Q: What does LAK on r2SCAN geometries give for Si3Ge (P-4m2) with Pb on 6.25% of the Ge sites (7.5×10²⁰ cm⁻³) (ordered alloy, periodic array of neutral dopants, at the undoped r2SCAN lattice, no spin-orbit coupling) (remark: the same calculation in HSE06 missed its lab check)?
A: The computed dopant-induced band-gap change ΔEg between host-derived band edges is -0.110 eV.

Task: estimate the LAK on r2SCAN geometries result for GaP (F-43m) with C on 1.56% of the P sites (3.9×10²⁰ cm⁻³) (periodic array of neutral dopants, at the undoped r2SCAN lattice, no spin-orbit coupling) (remark: the same calculation in HSE06 missed its lab check).
Answer: computed dopant-induced band-gap change ΔEg between host-derived band edges -0.003 eV

Q: What does LAK on r2SCAN geometries give for InP (F-43m) at a substitutional Cl doping level of 6.1×10²⁰ cm⁻³ (P-site dopant fraction x = 3.12%) (periodic array of neutral dopants, at the undoped r2SCAN+rVV10 lattice, site symmetry m, no spin-orbit coupling) (remark: not checked against measurements; the host is distorted throughout the cell; other states lie between the host-like edges)?
A: The computed dopant-induced band-gap change ΔEg between host-derived band edges is 0.077 eV.

Q: What does LAK on r2SCAN geometries give for InSb (F-43m) at a substitutional N doping level of 9.0×10²⁰ cm⁻³ (Sb-site dopant fraction x = 6.25%) (ordered neutral dopants, r2SCAN+rVV10 lattice parameters of the pristine host, spin-orbit coupling neglected) (remark: the same calculation in HSE06 missed its lab check; the doped cell's gap is inverted; the doped cell is a semimetal)?
A: The computed dopant-induced band-gap change ΔEg between host-derived band edges is -0.751 eV.

Task: estimate the HSE06 on r2SCAN geometries result for cubic SrTiO3 (Pm-3m) with a 12.5% Nb fraction on the Ti sublattice (2.1×10²¹ cm⁻³) (periodic charge-neutral doping, pristine r2SCAN lattice constants, SOC not included) (remark: this method missed its lab check; forms that distort the whole host were lower).
Answer: computed dopant-induced band-gap change ΔEg between host-derived band edges 0.054 eV

Q: What does r²SCAN give for wurtzite CdS (P63mc) with an Ga-for-Cd substitution level of 2.78%, 5.5×10²⁰ per cm³ (ordered neutral dopants, r2SCAN+rVV10 lattice parameters of the pristine host, spin-orbit coupling neglected) (remark: the same calculation in HSE06 missed its lab check)?
A: The computed dopant-induced band-gap change ΔEg between host-derived band edges is -0.072 eV.

Task: estimate the LAK on r2SCAN geometries result for GaAlAs2 (P-4m2) with Zn on 3.12% of the Ga sites (3.4×10²⁰ cm⁻³) (ordered alloy, periodic array of neutral dopants, at the undoped r2SCAN lattice, no spin-orbit coupling) (remark: the same calculation in HSE06 missed its lab check).
Answer: computed dopant-induced band-gap change ΔEg between host-derived band edges -0.023 eV

Task: estimate the LAK on r2SCAN geometries result for AlN (P63mc) at a doping level of 1.3×10²¹ cm⁻³ (2.78% substitution of Al by In) (periodic charge-neutral doping, pristine r2SCAN lattice constants, SOC not included) (remark: the same calculation in HSE06 missed its lab check).
Answer: computed dopant-induced band-gap change ΔEg between host-derived band edges -0.256 eV

Q: What does HSE06 on r2SCAN geometries give for Si-doped BP (F-43m, 3.12% of B sites substituted, 1.3×10²¹ cm⁻³) (periodic charge-neutral doping, pristine r2SCAN lattice constants, SOC not included) (remark: this method missed its lab check)?
A: The computed dopant-induced band-gap change ΔEg between host-derived band edges is -0.100 eV.

Q: What does HSE06 on r2SCAN+rVV10 geometries give for 2H-MoS2 (P63/mmc) with Te on 6.25% of the S sites (2.3×10²¹ cm⁻³) (bulk layered crystal, periodic array of neutral dopants, at the undoped r2SCAN+rVV10 lattice, no spin-orbit coupling) (remark: this method missed its lab check; other states lie between the host-like edges)?
A: The computed dopant-induced band-gap change ΔEg between host-derived band edges is -0.135 eV.

Task: estimate the HSE06 on r2SCAN geometries result for Be-doped BP (F-43m, 3.12% of B sites substituted, 1.3×10²¹ cm⁻³) (periodic charge-neutral doping, pristine r2SCAN lattice constants, SOC not included) (remark: this method missed its lab check).
Answer: computed dopant-induced band-gap change ΔEg between host-derived band edges -0.110 eV

Task: estimate the LAK on r2SCAN geometries result for Zn2SnO4 (P4122) with 12.5% of the Sn sites occupied by Mo (1.5×10²¹ cm⁻³) (periodic charge-neutral doping, pristine r2SCAN lattice constants, SOC not included) (remark: not checked against measurements; other states lie between the host-like edges).
Answer: computed dopant-induced band-gap change ΔEg between host-derived band edges 0.162 eV

Task: estimate the r²SCAN result for Ge_P-doped InAlP2 (P-4m2) at 6.25% site fraction, 1.4×10²¹ Ge/cm³ (neutral dopants arranged periodically in an ordered alloy, fixed undoped r2SCAN cell, without spin-orbit interaction) (remark: the same calculation in HSE06 missed its lab check).
Answer: computed dopant-induced band-gap change ΔEg between host-derived band edges -0.266 eV

Q: What does LAK on r2SCAN geometries give for InSb (F-43m) with P on 3.12% of the Sb sites (4.5×10²⁰ cm⁻³) (periodic array of neutral dopants, at the undoped r2SCAN+rVV10 lattice, no spin-orbit coupling) (remark: the same calculation in HSE06 missed its lab check)?
A: The computed dopant-induced band-gap change ΔEg between host-derived band edges is -0.064 eV.

Q: What does TASK on r2SCAN geometries give for Ga_Zn-doped Zn2SnO4 (P4122) at 3.12% Zn-site occupancy, 7.7×10²⁰ cm⁻³ (neutral dopant in a periodic supercell, site coordinated by 6 O, undoped r2SCAN lattice parameters, site symmetry 2, without SOC) (remark: the same calculation in HSE06 missed its lab check; another form is close in energy, and other methods may prefer it)?
A: The computed dopant-induced band-gap change ΔEg between host-derived band edges is -0.070 eV.

Q: What does r2SCAN on r2SCAN+rVV10 geometries give for 2H-MoSe2 (P63/mmc) doped on the Se site to Sb/(Sb + Se) = 6.25% (2.0×10²¹ cm⁻³) (non-SOC calculation, bulk layered phase, ordered array of charge-neutral dopants, undoped lattice constants from r2SCAN+rVV10) (remark: the same calculation in HSE06 missed its lab check)?
A: The computed dopant-induced band-gap change ΔEg between host-derived band edges is -0.102 eV.